- HfZrSbAs in P-3m1, #164, Hf_Sb^0 center, pure-element reservoirs, 32-atom supercell: SevenNet-l3i5 (machine-learned potential) defect formation energy 3.12 eV